α-Al₂O₃ (R3̄c), Ru on the Al site (Ru_Al), charge +1, spin 1, about C1 symmetry, nucleus: Ru with 6 O at 1.93 to 1.99 Å, part of the defect and with the most spin by PBEsol on HSE06 geometries (remark: transition-metal guests' couplings missed their lab check; the orbital term is left out, and may be large) → isotropic hyperfine coupling constant a_iso for ruthenium-101 48.5 MHz, ¹⁰¹Ru anisotropic hyperfine constant b (A∥ = a + 2b) -18.3 MHz